Computed values

Task: estimate the r2SCAN result for interstitial H near the interface of HfO$_2$/SiO$_2$ on Si(001) (amorphous SiO$_2$ side, 1.4 Å from Si/SiO$_2$ interface 1 at the upper Si(001) face, +1 charge state bonded to 2 Si, -1 state to 1 Si) (remark: one site in one model; its rebonding leaves an atom further out short of a bond; the same calculation in HSE06 missed its lab check).
Answer: E$_t$ − E$_v$ (0/-1), Si 0.64 eV